First-principles data

MnFePtNi$_5$ [Immm], gold on the platinum site (Au$_{\mathrm{Pt}}$), 1 out of 4 by DFT-r2SCAN (remark: doubtful: it includes the strain energy of another functional's geometry) -> energy of substitution 1.08 eV
HfSnS$_4$ [P2/m], lanthanum on the hafnium site (La$_{\mathrm{Hf}}$), at +1.5% equibiaxial strain parallel to the (100) plane ({0001} in the hexagonal setting), 1 of every 4 replaced by optB88-vdW -> energy of substitution 1.10 eV